crystal  case  functional  remark  height of the conduction valley at 0.25 of the K-to-H distance above the conduction band minimum in the pristine host [eV]  doping-induced change in the energy of the electron valley at 0.25 along the K→H line above the conduction band edge [eV]  undoped-host depth of the valence-band extremum at K below the valence-band edge [eV]  doping-induced change in the depth of the K valence valley below the VBM [eV]
2H-MoSe2 (P63/mmc) substitutionally doped with ruthenium to 6.7×10²⁰ cm⁻³ (4.17% of the molybdenum sites)  bulk layered crystal, periodic array of neutral dopants, at the undoped r2SCAN+rVV10 lattice, site symmetry mm2, no spin-orbit coupling  r²SCAN on r²SCAN+rVV10 geometries  not checked against measurements; another form is close in energy, and other methods may prefer it  0.179  -0.016  0.322  -0.029